Relaxed structures from a DFT study of these cases:
- bulk wurtzite Al0.67Sc0.33N; ordered alloy with zigzag chains of the rarer cation, stress-free
- bulk bcc Nb; stress-free
- a shorted capacitor of wurtzite Al0.67Sc0.33N (0001) between Nb(111) electrodes; 8 cation planes thick, ordered alloy with zigzag chains of the rarer cation, bcc Nb strained to fit the film, abrupt single-domain model

They can include metastable forms, forms that only their symmetry keeps from distorting, and reference structures, such as a clean host or a free molecule. Many lattices were held, and may come from another functional. Learned potentials proposed many of the starting structures, and made any amorphous part.

A periodic stack of film and electrode (48 Al, 72 N, 36 Nb and 24 Sc atoms), relaxed in r2SCAN+rVV10 with its third lattice vector free:
180
Lattice="0 9.8101 0 -8.4546 4.9051 0 3.4773 0.025 28.3841" pbc="T T T"
N -6.467 4.852 0.021
Sc -2.847 4.855 0.012
Al -5.656 6.496 0.004
Al -0.027 6.524 -0.003
Al -5.658 13.017 0.005
N -2.692 1.786 1.697
N -2.693 7.916 1.695
N 0.103 3.052 1.829
N 0.102 6.649 1.834
N -5.49 6.703 1.858
N -5.831 9.756 1.914
N -5.492 12.81 1.86
N -2.935 4.851 2.141
Sc -3.709 9.756 2.101
N -0.168 9.757 2.115
Sc -6.469 4.852 2.256
Al -0.968 1.63 2.435
Sc -0.832 4.85 2.403
Al -6.566 8.095 2.433
Al -0.968 8.073 2.435
Al -6.566 11.416 2.435
Al -3.745 3.136 2.462
Al -3.744 6.566 2.462
N -1.033 1.753 4.303
N -3.834 3.044 4.327
N -3.834 6.656 4.327
N -1.033 7.948 4.303
N -6.653 7.993 4.308
N -6.652 11.516 4.309
N -3.588 9.755 4.372
N -6.412 4.85 4.514
N -0.778 4.85 4.533
Sc -0.053 9.755 4.739
Sc -2.888 4.85 4.789
Sc -5.648 9.755 4.811
Al 0.03 3.164 4.919
Al -5.619 6.537 4.9
Al 0.03 6.536 4.919
Al -2.804 8.106 4.901
Al -2.804 11.404 4.9
Al -5.619 12.973 4.9
N 0.102 3.055 6.79
N -5.543 6.64 6.783
N 0.102 6.643 6.79
N -2.731 7.999 6.784
N -2.731 11.509 6.784
N -5.543 12.869 6.783
N -0.142 9.754 6.946
N -2.965 4.849 6.963
N -5.756 9.754 6.986
Sc -0.868 4.849 7.243
Sc -6.512 4.849 7.251
Al -0.945 1.611 7.373
Al -3.765 3.16 7.366
Al -3.765 6.538 7.366
Al -6.577 8.076 7.388
Al -0.945 8.087 7.373
Sc -3.684 9.754 7.365
Al -6.577 11.432 7.388
N -3.836 3.059 9.248
N -3.836 6.639 9.249
N -1.023 1.72 9.26
N -6.656 7.977 9.273
N -1.024 7.979 9.26
N -6.656 11.531 9.273
N -6.428 4.849 9.445
N -0.779 4.85 9.382
N -3.615 9.754 9.54
Sc -2.858 4.849 9.721
Al 0.006 3.184 9.839
Al -5.611 6.525 9.848
Al 0.006 6.515 9.84
Sc -5.717 9.754 9.807
Sc -0.057 9.754 9.775
Al -5.61 12.983 9.848
Al -2.792 8.055 9.881
Al -2.792 11.453 9.88
N 0.074 3.1 11.72
N -5.532 6.628 11.733
N 0.075 6.6 11.721
N -5.531 12.881 11.734
N -2.713 7.95 11.764
N -2.713 11.56 11.762
N -2.935 4.85 11.853
N -5.778 9.754 12.015
N -0.146 9.755 11.963
Sc -6.494 4.849 12.244
Sc -3.643 9.755 12.196
Al -0.934 1.655 12.35
Al -3.748 3.212 12.343
Sc -0.896 4.85 12.349
Al -3.75 6.488 12.342
Al -6.616 8.033 12.327
Al -6.615 11.475 12.328
Al -0.933 8.045 12.35
N -1.005 1.775 14.226
N -3.817 6.564 14.22
N -6.705 7.917 14.21
N -1.004 7.925 14.227
N -6.703 11.591 14.211
N -3.814 12.945 14.223
N -6.41 4.849 14.395
Sc -5.747 9.754 14.438
N -3.571 9.754 14.415
N -0.803 4.851 14.567
Sc -0.059 9.756 14.661
Al -5.605 6.514 14.812
Al -2.775 8.013 14.762
Al -2.774 11.495 14.768
Al -5.603 12.995 14.811
Al 0.018 3.166 14.952
Sc -2.885 4.852 15.023
Al 0.019 6.534 14.952
N -5.818 9.755 16.494
N -5.519 6.646 16.688
N -2.737 7.949 16.655
Sc -3.786 9.75 16.745
N -0.161 9.753 16.738
N -2.734 11.55 16.663
N -5.513 12.86 16.687
N 0.137 3.016 16.896
N 0.137 6.682 16.9
Al 2.007 3.273 17.175
N -3.017 4.85 17.235
Al 2.007 6.427 17.169
Sc 1.92 9.751 17.208
Al -1.005 8.177 17.348
Al -0.998 11.332 17.364
Al -3.828 6.692 17.52
Al -3.82 12.819 17.513
Sc -0.774 4.843 17.621
Nb 0.812 2.423 19.427
Nb -3.287 4.844 19.401
Nb 0.769 7.244 19.405
Nb -2.952 9.765 19.423
Nb 2.384 4.862 19.863
Nb -1.889 7.2 20.144
Nb 2.38 9.732 20.192
Nb -1.896 12.29 20.154
Nb -4.663 7.326 20.73
Nb -0.435 9.754 20.825
Nb -4.675 12.187 20.773
Nb -0.458 4.83 20.876
Nb -3.241 9.759 21.834
Nb 0.962 2.419 21.892
Nb 0.946 7.273 21.898
Nb -3.303 4.858 21.989
Nb 2.381 4.86 22.656
Nb -1.853 7.289 22.798
Nb 2.366 9.748 22.762
Nb -1.856 12.231 22.805
Nb -4.672 7.371 23.42
Nb -0.459 9.754 23.439
Nb -4.683 12.149 23.421
Nb -0.415 4.854 23.54
Nb 1.026 2.476 24.496
Nb 1.02 7.259 24.512
Nb -3.271 9.774 24.521
Nb -3.255 4.868 24.67
Nb 2.323 9.777 25.491
Nb 2.486 4.88 25.595
Nb -1.763 7.471 25.574
Nb -1.76 12.079 25.578
Nb -4.52 7.205 25.936
Nb -4.533 12.329 25.929
Nb -0.622 4.871 26.025
Nb -0.282 9.791 26.001
N 2.5 1.728 27.566
N -0.457 3.194 27.565
N -0.457 6.563 27.557
N -3.236 7.875 27.595
N 2.504 8.028 27.573
N -3.238 11.689 27.598
N 2.683 4.879 27.944
Sc -2.402 9.783 28.073
N -0.192 9.783 28.054
Al 0.68 1.742 28.173
Al 0.68 8.015 28.169
Sc 3.453 9.782 28.332
Al 3.449 3.209 28.375
